[r²SCAN] amorphous Ga-Zn oxide (Ga:Zn = 2:1), Ga atom (bonded to 4 O at 1.83 to 1.89 Å) (the lower in coupling of 2 such), defect-free, quenched sample 6 (remark: such values missed their lab check; a learned potential made the glass): quadrupole coupling C_Q of ⁷¹Ga = 9.3 MHz, field-gradient asymmetry η = 0.75
[r²SCAN+rVV10 + transition-state theory with a kT/h prefactor] Si dangling bond back-bonded to two O and one Ge near the SiO2/Ge(001) interface, 1.1 Å into the amorphous SiO2 from interface 2, total charge 0, reaction: Si• + HCl → Si-Cl + H (remark: one path at one site in one model; the products have a lower arrangement; not checked against measurements): log10 of the zero-point-corrected reverse rate per second (at 125 °C) = 9.6, log10 of the zero-point-corrected reverse rate per second (at 400 °C) = 11.2
[ωB97X-D3(BJ)] reactant complex of the gas-phase abstraction Al(CH3CH(CH3)O)(CH3)2 + NH2 → Al(CH3C(CH3)O)(CH3)2 + NH3, doublet state: entropy at 298 K and 1 bar relative to the separated reactants = -143.7 J/(mol K), Al-N distance (additional bond between the two reactants) = 1.79 Å, Al-N Mayer bond order (additional bond between the two reactants) = 1.16, total Hirshfeld charge on the first reactant's atoms = 0.21 e, net spin population on the first reactant's atoms = 0.95
[harmonic transition-state theory on r²SCAN+rVV10//rev-vdW-DF2] reaction AlH(CH3)2* → Al(CH3)2* + H* on Al-terminated Al3Ti(110) precovered with 3.6 N(CH3)2 per nm², surface cell area 1.4 nm² (remark: the same calculation in rev-vdW-DF2 missed its lab check on clean surfaces' barriers; the layer rearranges into a higher form than its reference, and a lower one may exist; an adsorbed state may be short-lived; it may split as it lands; only an estimate, as no saddle converged): log10 of the forward rate constant in s⁻¹ (200 °C) = 12.5, log10 of the forward rate constant in s⁻¹ (300 °C) = 12.4, log10 of the forward rate constant in s⁻¹ (400 °C) = 12.4
[RPBE//rev-vdW-DF2] reaction 11/8 Mo5Si3(s) + MoO2Br2(g) → 21/8 Mo3Si(s) + SiO2(s) + 1/2 SiBr4(g) (remark: this method missed its lab check, putting depositions too far uphill): electronic reaction energy = -2.57 eV, reaction free energy with each gas at 1 bar (200 °C) = -1.81 eV, reaction free energy with each gas at 1 bar (300 °C) = -1.67 eV, reaction free energy with each gas at 1 bar (400 °C) = -1.53 eV
[DD-PBE0 on HSE06 geometries] alpha-quartz O2Si, S incorporated on the O sublattice neighboring Ga incorporated on the Si sublattice, charge state +2, total spin 1/2, approximate point group C1: net spin on all the Ga atoms = 0.00 electrons, net spin on all the O atoms = 0.26 electrons, net spin on all the S atoms = 0.74 electrons, net spin on all the Si atoms = 0.00 electrons
[HSE06 on r²SCAN geometries] gallium zinc oxide (amorphous, 5 Ga per 1 Zn), O atom (bonded to 4 Ga; 3.58 Å from the defect) at interstitial H (charge -1; as a hydroxyl; nearest metals Ga at 2.4 Å, Ga at 2.5 Å, Ga at 2.8 Å, Ga at 3.0 Å and Ga at 3.2 Å) (remark: such values missed their lab check; a learned potential made the glass; metals trap two of the electrons; includes a lasting rearrangement of the glass): quadrupole coupling C_Q of ¹⁷O = -1.71 MHz
[r²SCAN] InP, Ag incorporated on the In sublattice, global-minimum configuration found for each charge state: transition level above valence band (0/-1) = 0.22 eV, pressure coefficient of the transition level's height above the valence band (0/-1) = 0 meV/GPa, pressure coefficient of the transition level's depth below the conduction band (0/-1) = 85 meV/GPa
[HSE] zircon-type HfO4Si, vacancy on the O sublattice neighboring La incorporated on the Hf sublattice, global-minimum configuration found for each charge state (remark: not checked against measurements): change in formation energy at a hydrostatic volume change of -1.5% (charge -1, Fermi level at the valence band top) = 265 meV, change in formation energy at a hydrostatic volume change of +1.5% (charge -1, Fermi level at the valence band top) = -270 meV, change in formation energy at -2% biaxial strain in the (001) plane (charge -1, Fermi level at the valence band top) = 447 meV, change in formation energy at +2% biaxial strain in the (001) plane (charge -1, Fermi level at the valence band top) = -460 meV, change in formation energy at -1% strain under uniaxial stress along [100] in the most favourable orientation (charge -1, Fermi level at the valence band top) = 77 meV, change in formation energy at +1% strain under uniaxial stress along [100] in the most favourable orientation (charge -1, Fermi level at the valence band top) = -136 meV
[HSE06 on r²SCAN geometries] a-In–Ga–Zn–O with cation ratio In:Ga:Zn = 1:3:6, Zn atom (bonded to 4 O; 3.93 Å from the defect) at an O vacancy holding one H (charge +1; as H on metal; the missing O was bonded to 1 Ga and 2 Zn; nearest metals Zn at 1.8 Å, Ga at 1.8 Å, Ga at 2.8 Å, Zn at 2.9 Å and Zn at 3.4 Å) (remark: such values missed their lab check; a learned potential made the glass): quadrupole coupling C_Q of ⁶⁷Zn = -25.5 MHz
[HSE] nitrogen-vacancy–hydrogen complex near the interface of Si3N4-capped polar GaN, 1.4 Å deep in a-Si3N4 on N-face GaN (000-1), interface 2 (remark: one site in one model; a metastable level; the passivant doesn't stay bonded at the defect; this method missed its lab check): transition level above valence band of GaN (+1/0) = 1.03 eV
[r²SCAN] InGaZnO4 (P2/m), W on In's site next to interstitial O, with its cations ordered, on the In site with 6 O neighbours at a mean 2.19 Å, net spin 0 μB at charge +3 and 1 μB at charge +2, in a metastable form at charge +2 (remark: one charge is never the lowest (negative U)): mass-weighted displacement ΔQ between the charge states (+3/+2) = 4.42 amu^½ Å, largest displacement of an atom between the charge states (+3/+2) = 0.40 Å